First-principles data

* CdBaO2 (Pnma): G0W0@r²SCAN computed difference between the direct and fundamental G0W0 band gaps without excitonic effects 0.10 eV
* GeAsSe (Pnna): G0W0@r²SCAN computed difference between the direct and fundamental G0W0 band gaps without excitonic effects 0.09 eV
* CaGe4O9 (C2): G0W0@r²SCAN computed difference between the direct and fundamental G0W0 band gaps without excitonic effects 0.00 eV
* HfRbF5 (Cmce): G0W0@r²SCAN computed difference between the direct and fundamental G0W0 band gaps without excitonic effects 0.00 eV
* MgO (Fm-3m): G0W0@r²SCAN computed difference between the direct and fundamental G0W0 band gaps without excitonic effects 0.00 eV
* ScAsO3 (P21/m): G0W0@r²SCAN computed difference between the direct and fundamental G0W0 band gaps without excitonic effects 0.33 eV
* ilmenite-type zinc metastannate (R-3): G0W0@r²SCAN computed difference between the direct and fundamental G0W0 band gaps without excitonic effects 0.11 eV
* Hf2Na5F13 (C2/m): G0W0@r²SCAN computed difference between the direct and fundamental G0W0 band gaps without excitonic effects 0.02 eV
* Li2WO4-IV (C2/c): G0W0@r²SCAN computed difference between the direct and fundamental G0W0 band gaps without excitonic effects 0.12 eV
* Mo3Na2Te3O16 (C2): G0W0@r²SCAN computed difference between the direct and fundamental G0W0 band gaps without excitonic effects 0.14 eV
* cesium hexachlorogermanate (Fm-3m): G0W0@r²SCAN computed difference between the direct and fundamental G0W0 band gaps without excitonic effects 0.00 eV
* NaNdC2O6 (Pmc21): G0W0@r²SCAN (remark: 4f levels left out) computed difference between the direct and fundamental G0W0 band gaps without excitonic effects 0.03 eV
* SrNb2O6 (P21/c): G0W0@r²SCAN computed difference between the direct and fundamental G0W0 band gaps without excitonic effects 0.00 eV
* ilmenite-type MgSnO3 (R-3): G0W0@r²SCAN computed difference between the direct and fundamental G0W0 band gaps without excitonic effects 0.21 eV
* cubic barium tin oxide (Pm-3m): G0W0@r²SCAN computed difference between the direct and fundamental G0W0 band gaps without excitonic effects 0.46 eV
* ZnSnC8O8N12H20Cl4 (P-1): G0W0@r²SCAN computed difference between the direct and fundamental G0W0 band gaps without excitonic effects 0.00 eV